First-principles data

*CH<sub>3</sub>CHC(O)CHCHCHC + *O → *CH<sub>3</sub>CHC(O)CCHCHC + *OH on Ir(111); optB88-vdW//rev-vdW-DF2 (remark: the same calculation in rev-vdW-DF2 missed its lab check); reaction barrier referenced to the separately adsorbed reactants 1.20 eV
reactant adduct in the vapor-phase ligand-exchange step ZnCl<sub>2</sub> + Al(C<sub>2</sub>H<sub>5</sub>)<sub>3</sub> → Zn(C<sub>2</sub>H<sub>5</sub>)Cl + Al(C<sub>2</sub>H<sub>5</sub>)<sub>2</sub>Cl, spin multiplicity 1; ωB97M-V//ωB97X-D3(BJ) (remark: not checked against measurements); enthalpy minus the summed enthalpies of the isolated reactants, all at 298 K -64.3 kJ/mol